According to transition-state theory on optB88-vdW//r2SCAN+rVV10 (no better than guessing on published processes), the initial uptake of tetrakis(dimethylamido)molybdenum with no inhibitor on bare Mo(110) versus amorphous Si3N4 with 4.3 NH2 and 4.3 NH per nm² (precursor at 10 Pa) (remark: r2SCAN+rVV10 missed its lab check on sticking probabilities; first steps on ideal surfaces, not a film's selectivity; one patch of a glass that a learned potential made; the reference surface relaxed to a lower form; the slab has a lower form; this approach missed its lab check on selectivity; uptake on Mo(110) may be too high) has a log10 of the ratio of the uptake rate on Mo(110) to that on Si3N4 at 150 °C of 3.6, a log10 of the ratio of the uptake rate on Mo(110) to that on Si3N4 at 250 °C of 4.2 and a log10 of the ratio of the uptake rate on Mo(110) to that on Si3N4 at 350 °C of 4.6.